DFT results

SrAuAs (space group P63/mmc), +3% biaxial strain in the (10-10) plane, other dimensions held by PBE -> min. optical phonon freq. at Γ (imag. as negative) 40.20 cm⁻¹
tetragonal Ni₅Fe₂Mn₃ (space group P4/mmm), (001) in-plane biaxial strain of -0.75% by MEAM (force field) -> volume 11.7 Å³/atom
Pb3HfTi2O9 (space group Cmmm) by PBEsol -> volume 12.7 Å³/atom
tetragonal Sn₆PrLu (space group P4/mmm), (001) in-plane biaxial strain of +1.6% by PBE -> εzz (z normal to the (001) plane) -1.892 %
orthorhombic ordered InP₀.₂₅As₀.₅Sb₀.₂₅ (space group Pmm2), (001) in-plane biaxial strain of +2.4% by PBEsol -> volume 29.5 Å³/atom
tetragonal Mn₆Dy₃Si₂ (space group I4̄2m) by PBE -> volume 16.5 Å³/atom
hexagonal BiGa₂Br (space group P6̄m2) by optB88-vdW -> DOS within ~0.2 eV of EF 0.257 states/eV per atom
monoclinic Si₂CGe (space group Cm), +1% uniaxial strain parallel to [100] by LDA -> DOS within ~0.4 eV of EF 0.181 states/eV per atom
zinc-blende SnC by HSE06@PBE -> calculated min. direct gap 1.546 eV
PdTa₂Se₆, 2D slab, uniaxial strain εyy = +1.6%, y in-plane and ⊥ shortest lattice vector by PBEsol -> in-plane lateral strain -0.197 %
tetragonal VCaS₃ (space group P4mm), (100)-layered antiferromagnetic order by PBE -> density 2.888 g cm⁻³, average distance from each atom to its closest neighbor 2.407 Å
Al5BSb6 (space group P3m1) by LDA -> enthalpy of formation 0.04 eV/atom